Simulation summary

formula & space group & case & method & remark & result \\
\hline
Y$_3$Se$_2$ & R$\bar{3}$m & - & r²SCAN & - & lattice constant a 3.945 Å; lattice constant c 29.68 Å; density 5.289 g/cm³; mean distance to the nearest neighbour 2.881 Å; shortest distance between two atoms 2.854 Å \\
CuAl2O4 & I41/amd & Si substituting for Al, 1 in 8 & GGA-PBEsol & - & substitution energy -0.30 eV \\
KNa$_2$YCl$_6$ & R3 & neutral Cl vacancy (site 1 of 2), 30-atom cell, from the pure elements & DFT-LDA & doubtful: it includes the strain energy of another functional's geometry & formation energy 4.82 eV \\
SnHgMg$_2$S$_3$Te & Imm2 & - & r2SCAN-L & doubtful: it includes the strain energy of another functional's geometry & formation energy -0.75 eV per atom \\
Zn$_2$ZrTi$_3$O$_{10}$ & Cm & - & r²SCAN & doubtful & electron effective mass 2.80 electron masses \\
Sc$_2$As & P4/nmm & (100) face, 11.8 Å film & HISS+SOC & doubtful: it includes the strain energy of another functional's geometry & surface energy 1.18 J/m² \\
Ir$_2$Si & Pnma & (010) face, 4.0 Å film & r2SCAN+SOC & - & work function 5.20 eV \\
In$_2$SiS$_3$ & P$\bar{1}$ & two-dimensional (2D) nanosheet, 1 layer & rVV10 & - & ionization energy 5.23 eV \\